Computed values

compound & symmetry & method & remark & bulk/shear modulus ratio & longitudinal wave velocity [km s⁻¹] & transverse sound velocity [km s⁻¹] & average sound speed v$_{avg}$ [km s⁻¹] & Debye temperature (Θ$_{D}$) [K] & glass limit of κ$_{lat}$ [W/(m·K)] \\
\hline
OsSbTa & F-43m, No. 216 & r²SCAN & - & 2.45 & 4.80 & 2.47 & 2.76 & 304 & 0.74 \\
BiGeO$_{6}$Te & P-31c, No. 163 & r²SCAN & - & 2.43 & 5.64 & 2.91 & 3.26 & 410 & 1.1 \\
ScZn$_{8}$Zr$_{3}$ & P3m1, No. 156 & r²SCAN & metallic, and in good metals electrons carry most of the heat & 1.60 & 5.27 & 3.07 & 3.41 & 398 & 0.98 \\
Ruddlesden-Popper O$_{10}$Ru$_{3}$Sr$_{4}$ & I4/mmm, No. 139 & r²SCAN & metallic, and in good metals electrons carry most of the heat & 1.88 & 6.75 & 3.77 & 4.19 & 533 & 1.4 \\
La2CrGa6 & Fm-3m & r²SCAN & metallic, and in good metals electrons carry most of the heat & 1.67 & 4.38 & 2.53 & 2.81 & 304 & 0.70 \\
Ag$_{3}$AlGa$_{6}$ & P-3m1, No. 164 & r²SCAN & metallic, and in good metals electrons carry most of the heat & 3.25 & 3.84 & 1.79 & 2.02 & 233 & 0.62 \\
Mg$_{2}$MnO$_{8}$Ta$_{2}$ & C2/c, No. 15 & r2SCAN+U & - & 2.21 & 5.94 & 3.16 & 3.53 & 466 & 1.3 \\
H$_{3}$O$_{8}$RbS$_{2}$ & P2$_{1}$/c, No. 14 & r²SCAN & - & 2.05 & 3.20 & 1.74 & 1.94 & 247 & 0.68 \\
La3Si & Cmcm & r²SCAN & metallic, and in good metals electrons carry most of the heat & 1.82 & 3.24 & 1.83 & 2.03 & 189 & 0.37 \\
Ag$_{2}$Ba$_{8}$Pd & C2/m, No. 12 & r²SCAN & metallic, and in good metals electrons carry most of the heat & 2.38 & 2.21 & 1.15 & 1.28 & 103 & 0.18 \\
CdH$_{10}$N$_{4}$O$_{8}$S$_{2}$ & P-1, No. 2 & r2SCAN+rVV10 & - & 2.42 & 4.85 & 2.50 & 2.80 & 402 & 1.3 \\
CoIrSi$_{2}$V$_{2}$ & Pm, No. 6 & r²SCAN & - & 2.13 & 6.58 & 3.53 & 3.95 & 484 & 1.3 \\